Formula & Functional & Remark & D_0 [eV] \\
\hline
gas-phase dissociation Si(OMe)3(OEt) → Si(OMe)2(OEt) + OCH3 & ωB97M-V//ωB97X-D3(BJ) & not checked against measurements & 5.36 \\
the gas-phase dissociation HfI2 → HfI + I & PBE0-D3(BJ)//ωB97X-D3(BJ) & not checked against measurements; includes a large, rough spin-orbit shift & 3.87 \\
loss of one V atom from V(NH$_{2}$) to give NH$_{2}$ in the gas phase & B2GP-PLYP-D3(BJ)//ωB97X-D3(BJ) & not checked against measurements; a ground state's spin is unsure & 3.24 \\
gas-phase dissociation Ni(CO)3(NMe3) → Ni(CO)3 + NMe3 & ωB97M-V//ωB97X-D3(BJ) & not checked against measurements & 0.68 \\
ZrCl$_{3}$(C$_{2}$H$_{4}$) + Cl channel of gas-phase ZrCl$_{4}$(C$_{2}$H$_{4}$) dissociation & PBE0-D3(BJ)//ωB97X-D3(BJ) & not checked against measurements & 3.87 \\
gas-phase dissociation GaMe2Cl → GaMe2 + Cl & r2SCAN-D4//ωB97X-D3(BJ) & not checked against measurements & 4.69 \\
CClBr$_{2}$ + F channel of gas-phase CFClBr$_{2}$ dissociation & CCSD(T)//ωB97X-D3(BJ) & not checked against measurements & 4.43 \\
gas-phase dissociation As(vinyl) → As + C2H3 & B2GP-PLYP-D3(BJ)//ωB97X-D3(BJ) & not checked against measurements & 2.83 \\